Computed values

| crystal | symmetry | system | theory | remark | result |
|---|---|---|---|---|---|
| Ga$_{2}$PtMg$_{6}$ | #157 | Sn dopant on a Mg site ($\mathrm{Sn_{Mg}}$) (13-fold site), 1/36 substitution | PBEsol | - | density of states within about 0.4 eV of the Fermi energy 0.361 states/eV per atom |
| Ga$_{2}$Mo$_{3}$TiC$_{2}$ | #156 | Nb dopant on a Mo site ($\mathrm{Nb_{Mo}}$) (site 2 of 3), 1/12 substitution | HSE06 | - | energy of substitution -1.02 eV |
| PdLaSb$_{2}$ | #129 | (1 0 0) surface, 6.7 Å thick layer | PBEsol | - | WF 3.89 eV |
| Pt$_{2}$SnVSe$_{8}$ | #12 | free-standing 2D crystal, 2 ML | LDA | - | maximum spin magnetic moment on a single atom 0.968 μ_B |
| Li$_{2}$KSb | - | thin (010)-oriented layer, film thickness ~14 Å, plane indexed on the ordered lattice, Na replacing the outermost Li atoms | PBEsol | - | mean distance to the closest neighbouring atom 2.953 Å; z$_{max}$ − z$_{min}$ of the atomic positions 14.12 Å; separation between a replacement atom and the closest atom in the rest of the thin film 2.977 Å |
| W$_{4}$Ti$_{3}$HfAs$_{8}$ | #8 | - | PBEsol | - | density of states within about 0.4 eV of the Fermi energy 0.429 states/eV per atom; ΔH$_{mix}$ relative to TiWAs$_{2}$ (Pmc21) and HfWAs$_{2}$ (Pmc21) 6.893 meV per atom |
| zinc silicon nitride (ZnSiN$_{2}$) | #160 | neutral native Zn interstitial ($\mathrm{Zn_{i}}$), 28-atom supercell | rVV10 | - | theoretical largest energy gap near the Fermi level 1.551 eV; theoretical HOMO-LUMO gap 1.551 eV |
| Ir3Rh | - | (111) film, about 9 Å thick, with Zr for the outermost Rh | PBEsol | - | WF 4.73 eV |
| GaIr$_{2}$Nb$_{2}$Sb | #122 | - | HSE06 | - | theoretical band-gap energy 0.97 eV |
| Tl2PbHfS4 | C2/c | neutral Pb-on-Tl antisite, 32-atom cell, from the pure elements | r²SCAN | - | formation enthalpy 1.11 eV |
| Sc$_{4}$GaC$_{2}$Bi | #187 | neutral Bi vacancy ($\mathrm{V_{Bi}}$), 32-atom supercell, elemental reference states | rVV10 | doubtful: it includes the strain energy of another functional's geometry | formation enthalpy 1.11 eV |
| Ti$_{2}$SiMoC$_{4}$ | #156 | neutral antisite Ti on the Mo sublattice ($\mathrm{Ti_{Mo}}$) (site 2 of 2), 48-atom supercell | HSE06 | - | density of states within about 0.4 eV of the Fermi energy 0.267 states/eV per atom |